Simulation summary

[HISS] CdZnHg2SeTe3 (space group Cm, #8): calculated energy band gap = 1.05 eV
[HSE] AsB3O6 (space group C2, #5): calculated energy band gap = 6.16 eV
[HSE] Mg-Cu-Ga compound MgCu2Ga (space group P4/mmm, #123), shear strain of +1.2% between the [100] and [001] directions: calculated energy band gap = 0.00 eV
[HSE] Ta-Sn compound TaSn (space group I4/mmm, #139), at the lattice parameters of VSn: calculated energy band gap = 0.00 eV
[PBEsol+DMFT] V3S4Se2 (space group P3m1): calculated energy band gap = 0.00 eV
[r2SCAN0] GaAlBAs3 (space group P3m1, #156), under 5 GPa pressure: calculated energy band gap = 2.09 eV
[HSE] BaZnBiH (space group P3m1): calculated energy band gap = 0.95 eV
[r2SCAN-L] titanium palladium antimonide (Ti6PdSb) (space group Pm-3, #200): calculated energy band gap = 0.00 eV
[LDA] YAl2GaN4 (space group Pm): calculated energy band gap = 2.14 eV
[r²SCAN] barium lanthanum copper arsenide (BaLaCu2As2) (space group P-3m1, #164): calculated energy band gap = 0.00 eV
[r²SCAN] Sc-Pt-Zn compound Sc2Pt2Zn (space group C2/m, #12): calculated energy band gap = 0.00 eV
[HSE] Mg-Nb-Zn-Ni compound MgNbZnNi (space group F-43m, #216): calculated energy band gap = 0.00 eV
[HSE] Ru-Cu compound RuCu (space group I41/amd, #141): calculated energy band gap = 0.00 eV
[HSE] magnesium titanium fluoride (MgTiF6) (space group Fm-3m, #225): calculated energy band gap = 6.87 eV
[GGA-PBEsol] barium calcium molybdenum oxide (BaCaMo4O8) (space group Amm2, #38), uniaxially strained by +3.6% along [001], zero transverse strain: calculated energy band gap = 0.00 eV
[GGA-PBEsol] Zr-Zn compound Zr2Zn (space group C2/m, #12), at the lattice parameters of Zr2Au: calculated energy band gap = 0.00 eV